Computed values

CdInPSe [R3m]; r²SCAN+rVV10 with HSE06 band edges; p type limit above valence band 0.51 eV; n type limit below conduction band -0.47 eV
Ga5As3S3 [Pmm2], As on S's site, site 2h at 0.5 0.34 0.27, in the growth that favours it most; r²SCAN with HSE06 band edges (remark: further charges may be stable); formation energy with Fermi level in mid gap 0.51 eV
La<sub>3</sub>AlO<sub>6</sub> [Cmc2<sub>1</sub>], (010) facet, outermost layer 2 O, subsurface O, from the bulk band edges; r2SCAN meta-GGA; electron affinity 1.0 eV
Tl<sub>2</sub>Cu<sub>2</sub>Hf<sub>3</sub>Se<sub>8</sub> [C2/m], (20-1) facet, outermost layer Tl, subsurface Se; r²SCAN+rVV10; outer atoms move out from slab middle (Tl) -0.33 Å
SrGa<sub>2</sub>As<sub>2</sub>O<sub>7</sub> [R32], F at the O position, site 3b at 0 0 0.5, in the growth that favours it most; r²SCAN with HSE06 band edges (remark: The perfect crystal gains by a distortion that a defect or a carrier set off in another calculation, so it is probably unstable at 0 K, and these numbers are for the undistorted form); formation energy with Fermi level at valence band top (charge +1) -1.04 eV; formation energy with Fermi level at valence band top (charge 0) 2.98 eV; formation energy with Fermi level at valence band top (charge -1) 5.42 eV
scheelite-type ScVO<sub>4</sub>, O self-interstitial; HSE06 hybrid DFT; transition level above valence band (+2/+1) 1.01 eV; transition level below conduction band (+2/+1) 2.96 eV; transition level above valence band (+1/0) 1.23 eV; transition level below conduction band (+1/0) 2.75 eV; transition level above valence band (0/-2) 2.79 eV; transition level below conduction band (0/-2) 1.19 eV
Mg5In3 [Fmmm], (001) surface, ending in half a plane of MgIn over 2 Mg; r2SCAN meta-GGA; outer atoms move out from slab middle (Mg) -0.14 Å; outer atoms move out from slab middle (In) -0.23 Å
Ag2HgI4 [P-42m], Li on Hg's site; DD-RSH-CAM (remark: further charges may be stable); transition level above valence band (0/-1) 0.24 eV; transition level below conduction band (0/-1) 2.61 eV
Fe<sub>5</sub>SiB<sub>2</sub> [I4/mcm], (101) facet, outermost layer B, subsurface Fe and, on the other side, outermost layer Fe, subsurface Si; r2SCAN meta-GGA; mean surface energy 2.59 J/m²; mean tensile surface stress averaged over directions 2.2 N/m
Mg<sub>2</sub>GeSiN<sub>4</sub> [Pmn2<sub>1</sub>], Al at the Ge position, in the growth that favours it most; r²SCAN with HSE06 band edges (remark: further charges may be stable); formation energy with Fermi level at valence band top (charge 0) 1.24 eV; formation energy with Fermi level at valence band top (charge -1) 2.28 eV
anti-CdCl2-type Cs<sub>2</sub>O [R-3m], Tm at the Cs position; r²SCAN+rVV10 with HSE06 band edges (remark: further charges may be stable; 4f levels left out); transition level above valence band (+2/+1) 0.91 eV; transition level below conduction band (+2/+1) 1.35 eV; transition level above valence band (+1/0) 2.21 eV; transition level below conduction band (+1/0) 0.05 eV
K<sub>2</sub>AgSbS<sub>4</sub> [Pnn2], Sm at the Ag position; HSE06 hybrid DFT (remark: 4f levels left out); transition level above valence band (+2/0) 0.96 eV; transition level below conduction band (+2/0) 1.24 eV